DFT results

formula & space group & functional & remark & computed energy gap [eV] \\
\hline
Tb$_2$TeS$_2$ & Immm & HSE06 hybrid DFT & 4f levels left out & 2.57 \\
chalcopyrite NaPN$_2$ & I$\bar{4}$2d & DD-r2SCANH & - & 7.39 \\
Ga$_4$Mg$_2$Si$_5$O$_{18}$ & Cccm & HSE06 hybrid DFT & - & 6.08 \\
Mn3Si2Se6 & P-31c & HSE06 hybrid DFT & - & 2.19 \\